Simulation summary

According to HSEsol, the (0001) surface of Pt7Ag2 (space group P-31m) (20.7 Å film) (remark: doubtful: it includes the strain energy of another functional's geometry) has a surface energy of 1.56 J/m².
At the HSE06 level, the (10-10) surface plane of SrCu$_{3}$Si$_{2}$ (space group P6$_{3}$/mmc, hexagonal) (10.4-Å-thick slab) (remark: doubtful: it includes the strain energy of another functional's geometry) shows a surface energy of 1.11 J/m².
At the MACE-MPA-0 (machine-learned potential) level, the (001) surface plane of Mg$_{5}$Ga$_{2}$ (space group C2/c, monoclinic) (11.3-Å-thick slab) shows a surface energy of 0.67 J/m².
According to LDA, the (110) surface plane of MgCd$_{2}$Se$_{3}$ (space group C2/m, monoclinic) (11.2-Å-thick slab) (remark: doubtful: it includes the strain energy of another functional's geometry) has a surface energy of 0.54 J/m².